Simulation summary

AgInSTe (space group Cc), P1 order with 67% unlike pairs
functional: MACE-MPA-0+D3(BJ) (machine-learned potential)
ΔE vs. I212121 order: -10.52 meV atom⁻¹

BeSiCO (space group Pm)
functional: r²SCAN
remark: doubtful: it includes the strain energy of another functional's geometry
ΔE vs. I212121 order: 134.8 meV atom⁻¹